Calculated properties

## MnFe7 (I4/mmm)
PBEsol+SOC results
DOS within ~0.2 eV of EF: 0.993 states/eV per atom
maximum local spin moment: 2.251 Bohr magnetons
maximum on-site orbital magnetic moment (absolute value): 0.049 Bohr magnetons

## CoRh2Cr (I4/mmm)
PET-OMat-S (machine-learned potential) results
formation energy from the elements: -0.03 eV atom⁻¹

## Al4CoRhRu2 (R-3m), neutral vacancy on the cobalt sublattice, 32-atom cell
DFT-PBEsol results
DOS within ~0.4 eV of EF: 0.504 states/eV per atom

## Ti3Si (Pm-3n)
DFT (r2SCAN) results
DOS within ~0.4 eV of EF: 1.348 states/eV per atom

## WTaN2 (Cmc2_1), (010) facet, 8.7 Å film
PET-MAD-S 1.6 (machine-learned potential) results
γ_surf: 2.37 J m⁻²

## Sn7Ge2Si5 (R3m), As substituting for Ge (next to 1 Si and 3 Sn), 1 in 6
GAM results
DOS within ~0.4 eV of EF: 0.190 states/eV per atom

## Rb2SeF4Br2 (I4/mmm), neutral vacancy on the selenium sublattice, 36-atom cell
PBE0 results
theoretical width of the largest electronic gap close to EF: 2.981 eV
theoretical HOMO-LUMO gap: 2.981 eV

## B4PAs2Sb (Pmm2), phosphorus-site sulfur, 1 in 8
DFT (r2SCAN) results
ΔE_sub: 2.09 eV

## GaInSc4N2 (P-6m2), (11-20) facet, 8.0 Å film
r²SCAN+SOC results
DOS within ~0.2 eV of EF: 0.594 states/eV per atom

## T′-CuLa2O4
DFT-PBEsol results
DOS within ~0.4 eV of EF: 0.265 states/eV per atom

## Sn3In3Au3Pd (P3m1), (11-20) facet, 8.9 Å film
DFT (r2SCAN) results
remark: doubtful
DOS within ~0.2 eV of EF: 0.453 states/eV per atom

## Rh3Ir (I4/mmm), rhodium-site gold (site 1 of 2), 1 in 24
DFT (r2SCAN) results
unit-cell edge length a: 3.819 Å
unit-cell edge length c: 7.642 Å
⟨d⟩ from the doped site to its 12 NNs: 2.742 Å
per-atom volume change ΔV/V0: 0.765 %

## Al3Cu7Ru2 (P3m1)
DFT (r2SCAN) results
DOS within ~0.4 eV of EF: 0.474 states/eV per atom

## NiCu2O3 (Pmmn)
MACE-MPA-0 (machine-learned potential) results
remark: not the ground state
compression modulus: 110 GPa

## PbMgBr4 (P2/m)
rVV10 results
lowest Γ-point phonon frequency excluding acoustic modes (imaginary reported as negative): 45.30 cm⁻¹

## Zr5Mg4 (I4/mmm)
hybrid DFT (HSE06) results
DOS within ~0.4 eV of EF: 0.822 states/eV per atom

## InPt2Mg (P4/mmm), indium-site zinc, 1 in 8
r²SCAN+SOC results
DOS within ~0.4 eV of EF: 0.250 states/eV per atom

## Y3Cu2Zn4, (001) film, about 8 Å thick (on the ordered crystal's own axes), with Lu for the outermost Y
DFT (r2SCAN) results
electron work function: 3.85 eV

## BiYSe (P4/nmm)
hybrid DFT (HSE06) results
remark: doubtful: the k-mesh, or the interpolation on it, may be too coarse
DOS within ~0.4 eV of EF: 0.066 states/eV per atom

## Sn2Ti6O (Fm-3m), neutral vacancy on the tin sublattice, 36-atom cell
r²SCAN+D3(BJ)-ATM results
DOS within ~0.4 eV of EF: 0.932 states/eV per atom

## Ru8Nb3TaTi4 (R-3m), titanium-site tungsten (site 1 of 2), 8.33% W
DFT (r2SCAN) results
remark: doubtful: the result may have an error that comes from the set-up or the analysis
⟨d⟩ from the doped site to its 8 NNs: 2.772 Å

## In6Cu6La (C2/m), copper-site gold (site 1 of 2), 1 in 12
DFT-PBEsol results
ΔE_sub: -0.55 eV

## BiCu2LaO2Te2 (P4mm), bismuth-site magnesium, 1 in 4
DFT (r2SCAN) results
ΔE_sub: -2.66 eV

## Y11ScPd2Ni2 (P1), middle pair
DFT (r2SCAN) results
shortest Sc–Sc distance: 4.154 Å

## SnCu3, (001) slab, about 10 Å thick, with In for the outermost Sn
hybrid DFT (HSE06) results
DOS within ~0.2 eV of EF: 0.246 states/eV per atom

## AlAgSr2 (P2_1/m), (010) facet, 4.7 Å film
vdW-DF3-opt2 results
electron work function: 2.94 eV

## BaYBi (I4/mmm), (100) surface, 9.8 Å film
DFT (LDA) results
theoretical energy band gap: 0.00 eV

## TiTa2O6 (P4_2/mnm), (001) facet, 8.9 Å film
DFT (r2SCAN) results
nearest-neighbor distance averaged over all atoms: 1.931 Å
film thickness (nucleus to nucleus): 7.491 Å
shortest interatomic distance: 1.874 Å

## elpasolite CrNaRb2F6, (110) facet, 8.9 Å film
hybrid DFT (HSE06) results
theoretical energy band gap: 5.03 eV

## InSbSe3, Hg substituting for In in a sheet, 1 in 4
DFT-PBEsol results
electron work function: 5.35 eV

## BiInPd2Ti2 (I-42d), (110) facet, 4.4 Å film
MS1 results
electron work function: 4.00 eV

## ordered Zr0.75Ti0.25Se2 (R-3m), two-dimensional (2D) nanosheet, 1 layer
HSE06+D3 results
theoretical direct gap Eg,dir: 0.809 eV